indium(III) phosphide (InP), P self-interstitial (P_i), N↑ − N↓ equivalent to 0 μB at q = +1 and 1 μB at q = 0 | HSE06 hybrid DFT (remark: one vibration describes it poorly; such barriers missed their lab check, and real ones can be far lower) | classical electron-capture energy barrier from the crossing of the configuration-coordinate curves, initial charge +1: 0.30 eV
germanium (Ge), Ti interstitial (Ti_i), at the measured lattice, charge +1, spin 3/2, about Td symmetry, nucleus: Ge with 4 Ge at 2.45 Å, 6.33 Å from the atom with the most spin, mean of 24 alike | PBEsol on HSE06 geometries | atomic spin population (Voronoi partitioning): 0.006 electrons
CHOH adsorbed on Mo(110) already carrying 7.1 CO adsorbates per square nanometre, simulation cell of 1.12 nm² in the surface plane | optB88-vdW//rev-vdW-DF2 (remark: the same calculation in rev-vdW-DF2 missed its lab check on clean surfaces; an adsorbed state may be short-lived) | coverage-induced change in adsorption energy from the clean surface (positive if weaker): 0.11 eV
amorphous indium-gallium oxide (1:2 In:Ga), H atom (neighbours Ga at 1.58 Å (which has 3 O), Ga at 1.89 Å (4 O), In at 2.42 Å (4 O); nearest O at 2.51 and 2.63 Å) at an O vacancy holding one H (charge 0; as H on metal; the missing O was bonded to 1 In and 3 Ga; nearest metals Ga at 1.4 Å, Ga at 2.2 Å, In at 2.3 Å, Ga at 2.7 Å and Ga at 3.3 Å) | LAK on r2SCAN geometries (remark: not checked against measurements; a learned potential made the glass; it may ionize in a larger cell; this form is never the stable one in HSE06) | ¹H a_iso: -6.8 MHz | smallest-magnitude eigenvalue of the ¹H hyperfine matrix: 18.7 MHz | intermediate-magnitude principal value of the ¹H hyperfine tensor: -18.9 MHz | ¹H HFCC (largest-magnitude principal component): -20.1 MHz
reaction Rh(EtCp)* + O* → Rh* + cyclo[C(CH2CH3)CH(O)CHCHCH]* on Rh(100) | RPBE//rev-vdW-DF2 (remark: the saddle is only one stage's, and another may be higher; DFT didn't follow the whole path) | activation energy relative to the separately adsorbed reactants: 2.05 eV
Si2N2O (space group Cmc21), F on O's site next to P on Si's site, charge +1, spin 1/2, about C1 symmetry, nucleus: Si with 1 O at 1.61 Å and 3 N at 1.71 to 1.76 Å, 3.07 Å from the atom with the most spin | HSE06 hybrid DFT (remark: the isotropic part lacks core polarization) | isotropic hyperfine constant a(²⁹Si): -10.3 MHz | axial component b of the ²⁹Si hyperfine tensor (A∥ = a + 2b): -1.23 MHz
OH-passivated Si(111) with one OH per outermost Si atom, etch step (*Si)3Si(OH) + HF(g) + HF(g) → (*Si)2SiF(OH) + *SiH + HF(g) (HF breaking the Si-Si back bond, with a second HF as the proton's relay), periodic slab with a lateral area of 1.15 nm² | transition-state theory on r2SCAN+rVV10 (remark: this method missed its lab check on barriers) | log10 of the rate constant in s⁻¹ for reaction from the adsorbed state at 25 °C: -18.3 | log10 of the rate constant in s⁻¹ for reaction from the adsorbed state at 250 °C: -4.4 | log10 of the rate constant in s⁻¹ for reaction from the adsorbed state at 600 °C: 3.2
magnesia (MgO), complex formed by F at the O position and Ti at the Mg position (F_O–Ti_Mg), charge 0, spin 3/2, about Cs symmetry, nucleus: O with 5 Mg at 2.00 to 2.11 Å and 1 Ti at 2.22 Å, 2.22 Å from the atom with the most spin, mean of 2 alike | r2SCAN on HSE06 geometries | ¹⁷O C_Q: -0.20 MHz | atomic spin population (Voronoi partitioning): 0.085 electrons
ferroelectric orthorhombic hafnium dioxide, In at the Hf position (In_Hf), Q = +1, S = 1, ~C1 | PBEsol on HSE06 geometries (remark: a lower, rearranged state exists; the electron may be partly the host's own) | N↑ − N↓ summed over all Hf atoms: -0.06 electrons | N↑ − N↓ summed over all In atoms: 0.00 electrons | N↑ − N↓ summed over all O atoms: 2.06 electrons
InGaZnO4 in a low-density amorphous state at 4.75 g/cm³, O atom (bonded to 1 In, 1 Ga and 1 Zn; 3.79 Å from the defect) at an O vacancy holding one H (charge -1; as H on metal; the missing O was bonded to 2 In, 1 Ga and 1 Zn; nearest metals In at 1.7 Å, Ga at 2.0 Å, In at 2.4 Å, Zn at 2.7 Å and Zn at 3.4 Å) | HSE06 on r2SCAN geometries (remark: such values missed their lab check; a learned potential made the glass; it may ionize in a larger cell; metals trap two of the electrons, and in HSE06 such forms are almost never as stable as charge +1) | ¹⁷O QCC (C_Q): 4.95 MHz
bare copper (110) substrate, band of the Mo-O stretch of O bonded to Cu and Mo (one mode per cell) at the reacting site after the step MoO2Cl2 → MoO2Cl* + Cl*, lateral cell size 1.1 nm² | rev-vdW-DF2 (remark: the product may have lower forms) | ⟨d⟩ of the stretching bonds: 1.746 Å
adsorbed Al monomer at a type-B step (triangular microfacet) on Ru(0001) | r2SCAN+rVV10 (remark: this method missed its lab check on metal adatoms; the slab's magnetism may be an artefact) | adatom binding energy at the foot of the step, relative to the free atom (negative if bound): -5.218 eV